First-principles data

At the DFT-LDA level, monoclinic Sr₆Te₅Se (C2/m) (remark: doubtful: it includes the strain energy of another functional's geometry) shows a ΔEf of -1.91 eV atom⁻¹.
According to DFT (PBEsol), tetragonal BaMnRuP₂ (I4̄m2) has a ΔEf of -0.87 eV atom⁻¹.
According to PET-OMat-S+D3(BJ) (machine-learned potential), Ga2SSe2 (Cm) has a ΔEf of -0.62 eV atom⁻¹.
According to PET-MAD-S 1.6 (machine-learned potential), orthorhombic Ca₃Cd₄ (Immm) has a ΔEf of -0.33 eV atom⁻¹.